gaseous SeHCl, name: chlorohydridoselenium by binary-encounter-Bethe (BEB) theory on Hartree-Fock orbitals with an ωB97M-V threshold (remark: not checked against measurements) => total electron-impact ionization cross section Q_ion(10 eV) 0.0926 Å², total electron-impact ionization cross section Q_ion(12 eV) 0.499 Å², total electron-impact ionization cross section Q_ion(15 eV) 1.47 Å², total electron-impact ionization cross section Q_ion(20 eV) 3.44 Å², total electron-impact ionization cross section Q_ion(30 eV) 5.82 Å², total electron-impact ionization cross section Q_ion(50 eV) 7.52 Å²
gas-phase reaction MoO2Cl2 + C6H5OH → MoO2(OC6H5)Cl + HCl, second reactant: a molecular model of a phenolic hydroxyl; surface modeled: an oxidised carbon mask, or a resist by CCSD(T)//ωB97X-D3(BJ) (remark: not checked against measurements) => enthalpy change of the reaction at 298 K 9.8 kJ/mol